Computed values

GdSbO4 (P2/c) by CHGNet 0.3.0 (machine-learned potential) => mean atomic volume 13.7 Å³/atom
LaLuCu2O2Se2 (P4mm) by MACE-MPA-0 (machine-learned potential) => formation energy -2.03 eV atom⁻¹